Calculated properties

Q: What does r2SCAN+rVV10 give for amorphous HfO2-Al2O3 (molar ratio 90.7:9.3) (remark: a learned potential made the glass)?
A: The volumetric mass density is 8.753 g/cm³, the Young's modulus E is 169.045 GPa, the average cation coordination number is 6.167, the mean bond length is 2.068 Å and the energy of formation is -3.660 eV/atom.

Task: estimate the r2SCAN+rVV10 result for amorphous SiO2–Al2O3–TiO2 (71.1 mol% SiO2, 11.1 mol% Al2O3, 17.8 mol% TiO2) (remark: a learned potential made the glass; this method failed its lab check; its conductivities tend to be low).
Answer: k_AF (T = 600 K) 1.13 W/m·K

Q: What does r2SCAN+rVV10 give for amorphous B63C7H18N12 (1.759 g/cc) (remark: a learned potential made the glass; this method failed its lab check; its conductivities tend to be low)?
A: The κ at 300 K in the Allen-Feldman model is 0.998 W/m·K and the 300 K thermal diffusivity is 0.511 mm²/s.

Q: What does HSE06 hybrid DFT give for C on O's site in amorphous Al2O3 (remark: this method missed its lab check; a learned potential made the glass)?
A: The SD of vertical charge transition level from E_VBM across defect sites (q: +2 → +1) is 0.23 eV, the SD of vertical charge transition level from E_VBM across defect sites (q: +1 → +2) is 0.33 eV, the SD of vertical charge transition level from E_VBM across defect sites (q: -1 → 0) is 0.32 eV and the SD of vertical charge transition level from E_VBM across defect sites (q: -2 → -1) is 0.83 eV.

Q: What does r2SCAN with HSE06's shift give for amorphous Te43Ge40In17 (remark: a learned potential made the glass)?
A: The refractive index at 1550 nm is 4.828.

Q: What does r2SCAN meta-GGA give for amorphous Co51Fe29B20 (remark: a learned potential made the glass)?
A: The harmonic specific heat at 500 K is 0.487 J g⁻¹ K⁻¹ and the harmonic specific heat at 600 K is 0.495 J g⁻¹ K⁻¹.

Task: estimate the r2SCAN+rVV10 result for amorphous HfO2-PbO-SiO2 (molar ratio 83:12:5) (remark: a learned potential made the glass).
Answer: mean Born charge of Hf 4.94 e, mean Born charge of O -2.48 e, mean Born charge of Pb 3.16 e and mean Born charge of Si 3.63 e

Task: estimate the r2SCAN+rVV10 result for amorphous Ta2O5-Nb2O5 (molar ratio 76:24) (remark: a learned potential made the glass).
Answer: electronic contribution to the dielectric constant 4.35 and ε_s 22.4

Task: estimate the r2SCAN+rVV10 result for amorphous Zr0.45Hf0.34Y0.21O1.68N0.15 (remark: a learned potential made the glass; this method failed its lab check; its conductivities tend to be low).
Answer: k_AF (T = 600 K) 1.05 W/m·K

Task: estimate the HSE06 hybrid DFT result for Mn on Ge's site in amorphous GeO2 (remark: this method failed its lab check; a learned potential made the glass).
Answer: standard deviation of the thermodynamic transition level ε(+1/0) with respect to the VBM, over sites 0.43 eV, standard deviation of the thermodynamic transition level ε(0/-1) with respect to the VBM, over sites 0.23 eV and standard deviation of the thermodynamic transition level ε(-1/-2) with respect to the VBM, over sites 0.41 eV

Task: estimate the r2SCAN+rVV10 result for amorphous SiO1.5N0.33 (remark: a learned potential made the glass).
Answer: harmonic specific heat at 500 K 0.967 J g⁻¹ K⁻¹ and harmonic specific heat at 600 K 1.03 J g⁻¹ K⁻¹

Q: What does r2SCAN with HSE06's shift give for amorphous Te32Sb28Se21Ge19 (remark: a learned potential made the glass)?
A: The refractive index at 1550 nm is 4.509.